Compound  Space group  System  Functional  Remark  Result
ZnO  P63mc  wurtzite structure, in tension along [10-10], other stresses relaxed  r2SCAN meta-GGA  -  transverse strain (perpendicular to the load and to [-12-10], at 1% tensile strain) -0.3 %; transverse strain (perpendicular to the load and to [-12-10], at 2.5% tensile strain) -0.7 %; transverse strain (perpendicular to the load and to [-12-10], at 5% tensile strain) -1.6 %; transverse strain (perpendicular to the load and to [-12-10], at 7.5% tensile strain) -2.7 %; transverse strain (perpendicular to the load and to [-12-10], at 10% tensile strain) -4.0 %; transverse strain (perpendicular to the load and to [-12-10], at 12.5% tensile strain) -5.7 %
Mo  Im-3m  in tension along [111], other stresses relaxed  r2SCAN meta-GGA  past the first instability in r2SCAN  transverse strain (perpendicular to the load and to [1-10], at 22.5% tensile strain) -5.9 %; transverse strain (perpendicular to the load and to [1-10], at 25% tensile strain) -6.6 %; transverse strain (perpendicular to the load and to [1-10], at 27.5% tensile strain) -7.2 %
titanium nitride (TiN)  Fm-3m, no. 225  constant hydrostatic P = −2 GPa, tension ∥ [100], other σij relaxed, σ and ε referenced to the state under P alone  r2SCAN meta-GGA  past the first instability in r2SCAN  transverse strain (along [010], at 10% tensile strain) -1.5 %; transverse strain (along [010], at 12.5% tensile strain) -1.8 %; transverse strain (along [010], at 15% tensile strain) -2.1 %; transverse strain (along [010], at 17.5% tensile strain) -2.4 %
Al  Fm-3m, no. 225  [221] tensile deformation with full transverse and shear relaxation  r2SCAN meta-GGA  -  transverse strain (along [1-10], at 15% tensile strain) -2.5 %
Ge  Fd-3m  in compression along [111], other stresses relaxed  r2SCAN meta-GGA  -  transverse strain (along [1-10], at 12% compressive strain) 2.9 %; transverse strain (along [1-10], at 14% compressive strain) 3.7 %; transverse strain (along [1-10], at 16% compressive strain) 4.4 %; transverse strain (along [1-10], at 17.4% compressive strain) 5.0 %; transverse strain (along [1-10], at 18% compressive strain) 5.3 %; transverse strain (along [1-10], at 19% compressive strain) 5.9 %
SiO₂  P3₁21, no. 152  α-quartz phase, under uniaxial compressive stress along [2-1-10]  r2SCAN meta-GGA  -  transverse strain (along [01-10], at 0.8% compressive strain) 0.2 %; transverse strain (along [01-10], at 2% compressive strain) 0.4 %; transverse strain (along [01-10], at 4% compressive strain) 0.8 %; transverse strain (along [01-10], at 6% compressive strain) 1.3 %; transverse strain (along [01-10], at 8% compressive strain) 1.7 %; transverse strain (along [01-10], at 10% compressive strain) 2.3 %
cobalt silicide (CoSi₂)  Fm-3m, no. 225  C1 (fluorite) structure, hydrostatic pressure held at 4 GPa, pulled along [100] with the remaining stresses relaxed to that hydrostatic state, stress and strain zeroed after pressurization  r2SCAN meta-GGA  run without spin, though a magnetic state lies lower at the highest stress  transverse strain (along [010], at 1% tensile strain) -0.4 %; transverse strain (along [010], at 2.5% tensile strain) -0.9 %; transverse strain (along [010], at 5% tensile strain) -1.8 %; transverse strain (along [010], at 7.5% tensile strain) -2.7 %; transverse strain (along [010], at 10% tensile strain) -3.5 %; transverse strain (along [010], at 12.5% tensile strain) -4.2 %
Ru-Al compound RuAl  Pm-3m, no. 221  [111] tensile test at a constant confining pressure of 8 GPa, other stresses relaxed, stress and strain measured from the hydrostatically compressed state  r2SCAN meta-GGA  run without spin, though a magnetic state lies lower at the highest stress; past the first instability in r2SCAN  transverse strain (along [1-10], at 30% tensile strain) -7.5 %
gallium nitride (GaN)  P6₃mc, no. 186  wurtzite, uniaxial compression along [10-10], all other stress components relaxed  r2SCAN meta-GGA  -  transverse strain (perpendicular to the load and to [-12-10], at 12% compressive strain) 1.0 %; transverse strain (perpendicular to the load and to [-12-10], at 14% compressive strain) 0.9 %; transverse strain (perpendicular to the load and to [-12-10], at 16% compressive strain) 0.6 %; transverse strain (perpendicular to the load and to [-12-10], at 17% compressive strain) 0.4 %
magnesium oxide (MgO)  Fm-3m, no. 225  [111] tensile deformation with full transverse and shear relaxation  r2SCAN meta-GGA  -  transverse strain (along [1-10], at 1% tensile strain) -0.1 %; transverse strain (along [1-10], at 2.5% tensile strain) -0.3 %; transverse strain (along [1-10], at 5% tensile strain) -0.5 %; transverse strain (along [1-10], at 7.5% tensile strain) -0.7 %; transverse strain (along [1-10], at 10% tensile strain) -0.8 %; transverse strain (along [1-10], at 12.5% tensile strain) -0.8 %
zirconium nitride (ZrN)  Fm-3m, no. 225  [100] tensile deformation with full transverse and shear relaxation  r2SCAN meta-GGA  -  transverse strain (along [010], at 1% tensile strain) -0.2 %; transverse strain (along [010], at 2.5% tensile strain) -0.4 %; transverse strain (along [010], at 5% tensile strain) -0.8 %; transverse strain (along [010], at 7.5% tensile strain) -1.1 %
Si  Fd-3m, no. 227  ordered Ge-for-Si substitution (1 per 2 Si sites), SiGe (F-43m), uncharged cell, stretched in the [111] direction with all other strains free to relax  r2SCAN meta-GGA  -  transverse strain (along [1-10], at 1% tensile strain) -0.1 %; transverse strain (along [1-10], at 2.5% tensile strain) -0.3 %; transverse strain (along [1-10], at 5% tensile strain) -0.6 %; transverse strain (along [1-10], at 7.5% tensile strain) -0.8 %; transverse strain (along [1-10], at 10% tensile strain) -1.0 %; transverse strain (along [1-10], at 12.5% tensile strain) -1.1 %
GaAs  F-43m  under a constant hydrostatic tension of 2 GPa, in tension along [111], other stresses relaxed, stress and strain counted from the hydrostatic state  r2SCAN meta-GGA  -  transverse strain (along [1-10], at 1% tensile strain) -0.1 %; transverse strain (along [1-10], at 2.5% tensile strain) -0.3 %; transverse strain (along [1-10], at 5% tensile strain) -0.6 %; transverse strain (along [1-10], at 7.5% tensile strain) -0.8 %; transverse strain (along [1-10], at 10% tensile strain) -0.9 %; transverse strain (along [1-10], at 12.5% tensile strain) -1.0 %
aluminum nitride (AlN)  P6₃mc, no. 186  ordered Fe-for-Al substitution (1 per 8 Al sites), wurtzite, charge-neutral Al₇FeN₈ supercell, space group P3m1, uniaxial tension along [0001], other stress components relaxed  r2SCAN meta-GGA  -  transverse strain (perpendicular to the load and to [2-1-10], at 1% tensile strain) -0.2 %; transverse strain (perpendicular to the load and to [2-1-10], at 2.5% tensile strain) -0.5 %; transverse strain (perpendicular to the load and to [2-1-10], at 5% tensile strain) -0.9 %; transverse strain (perpendicular to the load and to [2-1-10], at 7.5% tensile strain) -1.2 %; transverse strain (perpendicular to the load and to [2-1-10], at 10% tensile strain) -1.4 %; transverse strain (perpendicular to the load and to [2-1-10], at 12.5% tensile strain) -1.6 %
W  Im-3m, no. 229  compression ∥ [111], all other σij = 0  r2SCAN meta-GGA  past the first instability in r2SCAN  transverse strain (along [1-10], at 18% compressive strain) 5.6 %; transverse strain (along [1-10], at 20% compressive strain) 6.5 %; transverse strain (along [1-10], at 22% compressive strain) 7.8 %; transverse strain (along [1-10], at 24% compressive strain) 8.7 %; transverse strain (along [1-10], at 26% compressive strain) 9.7 %; transverse strain (along [1-10], at 28% compressive strain) 10.9 %
tungsten silicide (WSi₂)  I4/mmm, no. 139  C11b phase, under uniaxial compressive stress along [110]  r2SCAN meta-GGA  -  transverse strain (along [001], at 0.8% compressive strain) 0.1 %; transverse strain (along [001], at 2% compressive strain) 0.3 %; transverse strain (along [001], at 4% compressive strain) 0.7 %; transverse strain (along [001], at 6% compressive strain) 1.2 %; transverse strain (along [001], at 8% compressive strain) 1.8 %; transverse strain (along [001], at 10% compressive strain) 2.6 %
nickel silicide (NiSi)  Pnma, no. 62  MnP structure with b < a < c, under uniaxial tensile stress in the [101] direction  r2SCAN meta-GGA  past the peak, where the crystal may have given way  transverse strain (along [010], at 4.1% tensile strain) -4.6 %
BAs  F-43m, no. 216  [111] tensile deformation with full transverse and shear relaxation  r2SCAN meta-GGA  -  transverse strain (perpendicular to the load and to [1-10], at 1% tensile strain) -0.1 %; transverse strain (perpendicular to the load and to [1-10], at 2.5% tensile strain) -0.2 %; transverse strain (perpendicular to the load and to [1-10], at 5% tensile strain) -0.4 %; transverse strain (perpendicular to the load and to [1-10], at 7.5% tensile strain) -0.5 %; transverse strain (perpendicular to the load and to [1-10], at 10% tensile strain) -0.6 %; transverse strain (perpendicular to the load and to [1-10], at 12.5% tensile strain) -0.6 %
hafnium oxide (HfO₂)  P2₁/c, no. 14  baddeleyite, a < b < c, β = 100°, uniaxial tensile stress along [001]  r2SCAN meta-GGA  -  transverse strain (along [010], at 7.8% tensile strain) -2.9 %
Ni-Al compound NiAl  Pm-3m, no. 221  [100] tensile deformation with full transverse and shear relaxation  r2SCAN meta-GGA  -  transverse strain (perpendicular to the load and to [010], at 30% tensile strain) -9.6 %; transverse strain (perpendicular to the load and to [010], at 32.5% tensile strain) -9.9 %; transverse strain (perpendicular to the load and to [010], at 35% tensile strain) -10.2 %; transverse strain (perpendicular to the load and to [010], at 37.5% tensile strain) -10.4 %
molybdenum silicide (MoSi₂)  I4/mmm, no. 139  C11b phase, under uniaxial tensile stress along [111]  r2SCAN meta-GGA  -  transverse strain (along [1-10], at 1% tensile strain) -0.2 %; transverse strain (along [1-10], at 2.5% tensile strain) -0.4 %; transverse strain (along [1-10], at 5% tensile strain) -0.8 %; transverse strain (along [1-10], at 7.5% tensile strain) -1.1 %; transverse strain (along [1-10], at 10% tensile strain) -1.5 %
Ir  Fm-3m  in compression along [110], other stresses relaxed  r2SCAN meta-GGA  -  transverse strain (perpendicular to the load and to [001], at 0.8% compressive strain) 0.1 %; transverse strain (perpendicular to the load and to [001], at 2% compressive strain) 0.2 %; transverse strain (perpendicular to the load and to [001], at 4% compressive strain) 0.4 %; transverse strain (perpendicular to the load and to [001], at 6% compressive strain) 0.7 %; transverse strain (perpendicular to the load and to [001], at 8% compressive strain) 0.9 %; transverse strain (perpendicular to the load and to [001], at 10% compressive strain) 1.1 %
barium titanium oxide (BaTiO₃)  P4mm, no. 99  tetragonal perovskite structure, in tension along [001], other stresses relaxed  r2SCAN meta-GGA  in r2SCAN the structure is unstable, or nearly so, even before it's strained; the structure may change to another form before the highest stress  transverse strain (perpendicular to the load and to [100], at 42.5% tensile strain) -7.1 %; transverse strain (perpendicular to the load and to [100], at 45% tensile strain) -7.3 %; transverse strain (perpendicular to the load and to [100], at 47.5% tensile strain) -7.4 %; transverse strain (perpendicular to the load and to [100], at 50% tensile strain) -7.5 %; transverse strain (perpendicular to the load and to [100], at 52.5% tensile strain) -7.3 %; transverse strain (perpendicular to the load and to [100], at 53.6% tensile strain) -7.2 %
BN  P63/mmc  layered hexagonal structure, in tension along [0001], other stresses relaxed  r2SCAN+rVV10  -  transverse strain (along [2-1-10], at 15% tensile strain) 0.0 %; transverse strain (along [2-1-10], at 17.5% tensile strain) 0.0 %; transverse strain (along [2-1-10], at 20% tensile strain) 0.0 %
In  I4/mmm, no. 139  body-centred tetragonal structure, in tension along [110], other stresses relaxed  r2SCAN meta-GGA  in r2SCAN the structure is unstable, or nearly so, even before it's strained  transverse strain (perpendicular to the load and to [001], at 1% tensile strain) -0.1 %; transverse strain (perpendicular to the load and to [001], at 1.75% tensile strain) 0.0 %; transverse strain (perpendicular to the load and to [001], at 2.1% tensile strain) 0.0 %; transverse strain (perpendicular to the load and to [001], at 2.5% tensile strain) 0.1 %
Rh  Fm-3m, no. 225  compression ∥ [100], all other σij = 0  r2SCAN meta-GGA  past the first instability in r2SCAN  transverse strain (perpendicular to the load and to [010], at 12% compressive strain) 5.4 %; transverse strain (perpendicular to the load and to [010], at 13% compressive strain) 6.1 %; transverse strain (perpendicular to the load and to [010], at 14% compressive strain) 6.9 %
InP  F-43m  under a constant hydrostatic tension of 2 GPa, in tension along [111], other stresses relaxed, stress and strain counted from the hydrostatic state  r2SCAN meta-GGA  -  transverse strain (along [1-10], at 1% tensile strain) -0.2 %; transverse strain (along [1-10], at 2.5% tensile strain) -0.5 %; transverse strain (along [1-10], at 5% tensile strain) -0.8 %; transverse strain (along [1-10], at 7.5% tensile strain) -1.1 %; transverse strain (along [1-10], at 10% tensile strain) -1.4 %; transverse strain (along [1-10], at 12.5% tensile strain) -1.5 %
TaN  P-6m2  WC-type structure, under a constant hydrostatic tension of 2 GPa, in tension along [0001], other stresses relaxed, stress and strain counted from the hydrostatic state  r2SCAN meta-GGA  past the first instability in r2SCAN  transverse strain (along [2-1-10], at 32.5% tensile strain) -1.7 %; transverse strain (along [2-1-10], at 35% tensile strain) -1.7 %; transverse strain (along [2-1-10], at 37.5% tensile strain) -1.8 %
Cu  Fm-3m  under a constant hydrostatic tension of 2 GPa, in tension along [111], other stresses relaxed, stress and strain counted from the hydrostatic state  r2SCAN meta-GGA  -  transverse strain (along [1-10], at 1% tensile strain) -0.2 %; transverse strain (along [1-10], at 2.5% tensile strain) -0.6 %; transverse strain (along [1-10], at 5% tensile strain) -1.1 %; transverse strain (along [1-10], at 7.5% tensile strain) -1.5 %; transverse strain (along [1-10], at 10% tensile strain) -1.8 %
C  Fd-3m  in compression along [110], other stresses relaxed  r2SCAN meta-GGA  -  transverse strain (perpendicular to the load and to [001], at 0.8% compressive strain) 0.0 %; transverse strain (perpendicular to the load and to [001], at 2% compressive strain) 0.0 %; transverse strain (perpendicular to the load and to [001], at 4% compressive strain) 0.0 %; transverse strain (perpendicular to the load and to [001], at 6% compressive strain) 0.0 %; transverse strain (perpendicular to the load and to [001], at 8% compressive strain) 0.0 %; transverse strain (perpendicular to the load and to [001], at 10% compressive strain) 0.0 %
Si₃N₄  P6₃/m, no. 176  β-Si₃N₄ prototype, compression ∥ [2-1-10], all other σij = 0  r2SCAN meta-GGA  the structure may change to another form before the highest stress  transverse strain (perpendicular to the load and to [0001], at 18.5% compressive strain) 6.8 %; transverse strain (perpendicular to the load and to [0001], at 19% compressive strain) 6.8 %; transverse strain (perpendicular to the load and to [0001], at 20% compressive strain) 6.7 %; transverse strain (perpendicular to the load and to [0001], at 22% compressive strain) 6.7 %; transverse strain (perpendicular to the load and to [0001], at 24% compressive strain) 6.6 %; transverse strain (perpendicular to the load and to [0001], at 25% compressive strain) 6.5 %
Ga2O3  C2/m  β-gallia-type structure, axes b < c < a, β = 104°, in tension along [100], other stresses relaxed  r2SCAN meta-GGA  -  transverse strain (perpendicular to the load and to [010], at 11.2% tensile strain) -2.5 %; transverse strain (perpendicular to the load and to [010], at 12.5% tensile strain) -2.5 %